Simulation summary

With r2SCAN meta-GGA, we obtain for Ba₂IrO₆Pt (No. 12) an O 2p PDOS per atom integrated over occupied states of 5.0 and a centroid of the occupied O 2p PDOS (E_VBM = 0) of -3.70 eV.